DFT results

1. gas-phase dissociation SH(OMe) → S(OMe) + H: CCSD(T)//ωB97X-D3(BJ) (remark: not checked against measurements) bond dissociation energy at 0 K 3.26 eV
2. alpha-Al$_2$O$_3$, point defect Ru$_\text{i}$, in its lowest form at each charge: HSE06 (remark: the supercell may bias an open shell's anisotropy; not checked against measurements) gradient of formation energy against tensile biaxial strain, (001) plane, charge +1, p-type limit (E$_F$ at VBM) -261 meV/%, strain derivative of the defect formation energy for uniaxial stress along [100] (tensile strain positive), charge state +1, E$_F$ at the VBM, minimum over defect orientations -113 meV/%, strain coefficient of the formation energy (tension positive) for uniaxial loading along [100] with free lateral relaxation, most positive over orientations, charge +1, Fermi level at E$_V$ -75 meV/%
3. Ir(111) surface carrying 23.6 adsorbed hydrogen atoms per nm², with no termination before adsorption, reaction H(g) → H(surface), 0.76 nm² cell: rev-vdW-DF2//r²SCAN+rVV10 (remark: r2SCAN+rVV10 missed its lab check) cumulative average reaction energy up to this coverage, starting from zero -2.72 eV
4. otherwise H-saturated Si(110), reaction AsH3(g) → AsH2* + H* (dissociative adsorption) at two bonded surface atoms (bare Ge and bare Ge), 1.25 nm² cell: transition-state theory on HSE06-D3(BJ)//r²SCAN+rVV10 with a CCSD(T) cluster correction (remark: r2SCAN+rVV10 missed its lab check on barriers) log10(k/s⁻¹) from the adsorbed state at 800 °C 9.3, log10(k/s⁻¹) from the adsorbed state at 1000 °C 9.8
5. a 4-atom Pd cluster on bare β-Mo2N(001), lowest form found, unreacted with the surface: PBEsol (remark: the same calculation in r2SCAN+rVV10 missed its lab check) E$_b$/n relative to isolated adatoms (positive = attractive) -0.06 eV, E_(N−1) + E$_1$ − E$_N$ (adsorbed clusters and isolated adatom) 0.32 eV, formation energy per metal atom (reference: bulk metal) 0.04 eV, E$_{bind}$ per atom, free-atom reference (positive = stable) 4.40 eV
6. germanium dangling bond with two Ge neighbors and one O neighbor, near the interface between Ge(001) and Al$_2$O$_3$, 0.3 Å into the Ge from interface 2, the lower (001) face of Ge against Al2O3, total charge +1, reaction: Ge-H + H on an anion → bare Ge + H2: r2SCAN (remark: one path at one site in one model; not checked against measurements) E$_{rel}$ of the initial state (ref. neutral DB alone, H$_2$(g) and one hole at the Ge VB edge) -0.71 eV, E(TS) w.r.t. isolated neutral DB + gas-phase H$_2$ + hole at E$_{VBM}$(Ge) 0.56 eV, FS energy vs. bare neutral DB, H$_2$(g) and a hole at the Ge VB edge 0.36 eV
7. the gas-phase dissociative ionization e⁻ + IrCp(N2) → Ir(N2) + Cp⁺ + 2 e⁻: ωB97M-V//ωB97X-D3(BJ) (remark: not checked against measurements) thermochemical onset at 0 K 11.78 eV
8. step in which adsorbed C$_2$H$_5$ and adsorbed O react to give adsorbed CH$_3$CH and adsorbed OH on Mo(111): rev-vdW-DF2 (remark: not checked against measurements) reaction energy for separately adsorbed reactants and products 0.59 eV
9. amorphous mixed oxide of indium, gallium and zinc in the atomic proportions 1:4:1, O atom (of those within 4 Å) whose 1s level changes most at an O vacancy (charge 0): r2SCAN (remark: such values missed their lab check; a learned potential made the glass; some sites include a lasting rearrangement of the glass) ¹⁷O NMR quadrupolar coupling magnitude abs(C_Q), averaged over 8 sites 4.89 MHz, minimum absolute nuclear quadrupole coupling constant C_Q of oxygen-17 among 8 sites 2.61 MHz, 8-site maximum of the magnitude of C_Q = eQV_zz/h for O-17 7.12 MHz, 1σ scatter of absolute ¹⁷O C_Q values over 8 sites 1.40 MHz
10. ZrRu3C (Pm-3m), r2SCAN structure: r2SCAN resistivity–mean free path product, constant-λ approximation 16.5 ×10⁻¹⁶ Ω m²
11. hexagonal Ru (P6$_3$/mmc), Cl adatom on the (0001) surface, unreconstructed, with the B step (close-packed, with a triangular microfacet), on the vicinal (01-19) surface with terraces 10.5 Å wide on average, between A and B steps in turn, one Cl per 8.1 Å of step, with Cl at the step, in an hcp hollow, bonded to 1 Ru of the step's edge and 2 Ru of the terrace: PBEsol (remark: not checked against measurements; on a coarse k-mesh; may be a saddle) relative energy (lowest-energy step site set to zero) 0.35 eV
12. reactant complex of the gas-phase reaction Al(CH3CH(CH3)O)(CH3)2 + SiH(OSiH3)3 → AlH(CH3CH(CH3)O)(CH3) + Si(CH3)(OSiH3)3, singlet; second reactant: a molecular model of a hydride; surface modeled: silica: ωB97X-D3(BJ) Si-C bond distance (bond that forms during the reaction) 3.98 angstrom, Si-C Mayer bond order (bond formed by the reaction) 0.00